{"formula": "Pt₅NiGeSi₂", "sg": "C2", "xc": "r²SCAN+SOC", "density of states within about 0.4 eV of the Fermi level [states/eV per atom]": 0.322}
{"formula": "Ti₃Al₂", "sg": "R3̄m", "xc": "WC", "density of states within about 0.4 eV of the Fermi level [states/eV per atom]": 0.922, "spin polarisation near the Fermi level [%]": -1.03, "largest spin moment on one atom [μB]": 0.520}
{"formula": "C15 PuRu₂", "case": "neutral vacant ruthenium site, 24-atom simulation cell", "xc": "LDA", "density of states within about 0.4 eV of the Fermi level [states/eV per atom]": 2.304, "spin polarisation near the Fermi level [%]": 60.56, "net spin moment of the cell [μB]": 32.77, "largest spin moment on one atom [μB]": 4.467}
{"formula": "HfZr₂Rh₂NiAl₃", "sg": "Cm", "case": "neutral vacant aluminum site (site 1 of 2), 27-atom simulation cell", "xc": "optB88-vdW", "density of states within about 0.4 eV of the Fermi level [states/eV per atom]": 0.574}
{"formula": "UOTe", "sg": "P4/nmm", "case": "neutral U vacancy, 24-atom cell", "xc": "PBEsol+U", "remark": "doubtful", "density of states within about 0.4 eV of the Fermi level [states/eV per atom]": 0.425, "spin polarisation near the Fermi level [%]": -1.15}
{"formula": "ScHfN2", "sg": "P63/mmc", "case": "neutral B interstitial, 32-atom cell", "xc": "HISS", "density of states within about 0.4 eV of the Fermi level [states/eV per atom]": 0.178}
{"formula": "IrRhCo₂", "sg": "I4̄m2", "case": "neutral cobalt on the iridium site, 36-atom simulation cell", "xc": "PBEsol", "density of states within about 0.4 eV of the Fermi level [states/eV per atom]": 1.418, "spin polarisation near the Fermi level [%]": -11.43, "net spin moment of the cell [μB]": 22.77, "largest spin moment on one atom [μB]": 1.692}
{"formula": "Ni3InSn2", "sg": "P6/mmm", "xc": "PBEsol", "density of states within about 0.4 eV of the Fermi level [states/eV per atom]": 0.434}
{"formula": "Pd₅SnSi", "sg": "P4/mmm", "xc": "r²SCAN+rVV10", "density of states within about 0.4 eV of the Fermi level [states/eV per atom]": 0.193}
{"formula": "La2Co3PtAs4", "sg": "P-4m2", "case": "neutral Co-on-La antisite, 30-atom cell", "xc": "PBEsol", "density of states within about 0.4 eV of the Fermi level [states/eV per atom]": 0.666, "spin polarisation near the Fermi level [%]": -13.84, "net spin moment of the cell [μB]": 5.107, "largest spin moment on one atom [μB]": 1.352}
{"formula": "hexagonal MgB₂", "xc": "optPBE-vdW", "density of states within about 0.4 eV of the Fermi level [states/eV per atom]": 0.230}
{"formula": "Pd₆Ge₂S", "sg": "P6̄2m", "xc": "OFR2", "density of states within about 0.4 eV of the Fermi level [states/eV per atom]": 0.374}
{"formula": "VPd₂Cu", "sg": "Fmmm", "case": "chromium dopant on a vanadium site, 1-in-8 replacement", "xc": "BEEF-vdW", "density of states within about 0.4 eV of the Fermi level [states/eV per atom]": 0.794, "spin polarisation near the Fermi level [%]": -1.24, "net spin moment of the cell [μB]": 1.212, "largest spin moment on one atom [μB]": 3.177}
{"formula": "Sr₂Zn₃SnGe₄", "sg": "P4̄m2", "case": "neutral germanium on the zinc site (5-fold site), 30-atom simulation cell", "xc": "HSE06", "density of states within about 0.4 eV of the Fermi level [states/eV per atom]": 0.212}
{"formula": "PtPdAg₁₄", "sg": "Amm2", "case": "neutral platinum on the silver site (site 2 of 7), 32-atom simulation cell", "xc": "HSE03", "density of states within about 0.4 eV of the Fermi level [states/eV per atom]": 0.262}
{"formula": "TaIrCu₄", "sg": "F4̄3m", "case": "lithium dopant on a copper site, 1-in-16 replacement", "xc": "PBEsol", "density of states within about 0.4 eV of the Fermi level [states/eV per atom]": 0.341}